We ran PBEsol+SOC on C1 Na1 Np1 O5 in Pmn2_1 (remark: doubtful: the moment doesn't fit the electron count, so bands are partly filled on this k-mesh) and found that its largest spin moment on one atom is 1.753 μB and its largest orbital moment on one atom, in size is 1.794 μB.
When Ba2Pt6GeAs in R-3m is calculated with DFT-HSE06, the density of states within about 0.4 eV of the Fermi level is 0.284 states/eV per atom.
We ran r²SCAN+rVV10 on a Cu2 Ga1 Y2(100) slab in C2/c (d_slab = 9.1 Å) and found that its surface energy is 1.40 J/m².
When Ba2In5AlGa2 in P-4m2 is calculated with DFT-r2SCAN, the formation energy is -0.46 eV per atom.
When Fe2Si in P-3m1 is calculated with PBEsol+DMFT, the largest lasting moment of a d shell in the paramagnet is 2.298 μB and the largest instantaneous moment of a d shell is 2.570 μB.
We ran DFT-r2SCAN on Vac_W (q = 0) in In1 Ti2 W1 in P4/mmm (supercell size: 32 atoms) and found that its mean outward shift of the defect site's first shell of neighbours is -0.074 Å and its largest shift of a host atom is 0.074 Å.
When Bi1 Ga4 S8 Sb3 in R-3m is calculated with MS1 (remark: doubtful: it includes the strain energy of another functional's geometry), the energy of mixing from GaBiS2 and GaSbS2 in the R-3m structure is 1.660 meV/atom.
When the (110) surface of CaRhBi in Pnma (7.9 Å film) is calculated with HSEsol (remark: doubtful: it includes the strain energy of another functional's geometry), the surface energy is 1.11 J/m².